First-principles data

Formula	Symmetry	Case	Functional	Remark	Result
third transition state for cleavage of the Si–Ge bond in the SiGe cluster model SiH$_2$F-GeH$_3$ by HF$_2$⁻ in aqueous solution	-	3 further explicit waters, etchant at 1 mol/L, associative path; at this point: Si-F forms and H transfer	B3LYP-D4/C-PCM	-	Si–Ge(leaving group) distance 4.342 Å; magnitude of the unstable-mode frequency 67 cm-1; forming Si–F bond distance 2.429 Å; ∠(incoming group···central atom–leaving group) 86 °
In-Ga-Zn oxide (amorphous, 1:3:2 metal atomic ratio)	-	Zn atom (bonded to 4 O; 3.36 Å from the defect) at an O vacancy holding one H (charge -1; as H on metal; the missing O was bonded to 1 In and 2 Ga; nearest metals Ga at 1.5 Å, Ga at 1.7 Å, In at 2.7 Å, Zn at 3.1 Å and In at 3.5 Å)	r2SCAN	not checked against measurements; a learned potential made the glass; metals trap two of the electrons, and in HSE06 such forms are almost never as stable as charge +1; without the cell's charged background, about 0.2 eV higher per unit of positive charge; with the core hole its sign may differ	Zn 1s binding energy shift in the initial-state approximation, relative to the Zn mean in the pristine film 0.42 eV; initial-state Zn 1s core-level binding energy shift relative to the same atom in the defect-free structure -0.09 eV
amorphous oxide of In and Zn in the atomic ratio 1:1	-	O atom (bonded to 3 In and 1 Zn; 3.57 Å from the defect) at interstitial H (charge -1; as a hydroxyl; nearest metals In at 2.7 Å, In at 2.7 Å, In at 2.9 Å, In at 3.1 Å and Zn at 3.1 Å)	LAK on r2SCAN geometries	such values missed their lab check; a learned potential made the glass; it may ionize in a larger cell; metals trap two of the electrons, and in HSE06 such forms are almost never as stable as charge +1; includes a lasting rearrangement of the glass	¹⁷O quadrupole coupling constant (C_Q) 1.76 MHz
clean Si(001)-2×1 at an in-plane strain of +1.5%	-	reaction P (adatom) + Si (top layer) → P (top layer) + Si (adatom) (an adatom's exchange into the top layer), 2.44 nm² cell	transition-state theory on rev-vdW-DF2//r2SCAN+rVV10	not checked against measurements; a bare dimer is flat rather than buckled in some state; on this stretched face a flat dimer may be lower	decadic logarithm of the kinetic constant for passing over the barrier, k in s⁻¹, at 400 °C 6.8; decadic logarithm of the kinetic constant for passing over the barrier, k in s⁻¹, at 600 °C 8.2; decadic logarithm of the kinetic constant for passing over the barrier, k in s⁻¹, at 800 °C 9.1; decadic logarithm of the kinetic constant for passing over the barrier, k in s⁻¹, at 1000 °C 9.7
gaseous niobium pentachloride (NbCl5)	-	Nb atom (bonded to 5 Cl), isolated molecule	r2SCAN on r2SCAN+rVV10 geometries	-	ground-state QTAIM charge of Nb 2.35 e; Bader charge of Nb with the core hole (hole charge included) 2.10 e
C	Fd-3m	in tension along [100], other stresses relaxed	PBEsol	-	σ$_{true}$ at 30% tensile strain 203.7 GPa; σ$_{true}$ at 32.5% tensile strain 209.2 GPa; σ$_{true}$ at 35% tensile strain 212.9 GPa; σ$_{true}$ at 37.5% tensile strain 214.5 GPa; σ$_{true}$ at 40% tensile strain 212.7 GPa; σ$_{true}$ at 42.5% tensile strain 209.9 GPa
ferroelectric LiTaO3	R3c	Ti on Ta's site	r2SCAN	-	number of unpaired electrons per defect of charge +3 0.0; number of unpaired electrons per defect of charge +2 1; number of unpaired electrons per defect of charge +1 0.0; number of unpaired electrons per defect of charge -1 0.0; number of unpaired electrons per defect of charge -2 1
gas-phase dissociation CF3COMe → CF3C(O)CH2 + H	-	parent molecule: 1,1,1-trifluoroacetone	B2GP-PLYP-D3(BJ)//ωB97X-D3(BJ)	not checked against measurements	dissociation energy at 0 K 4.04 eV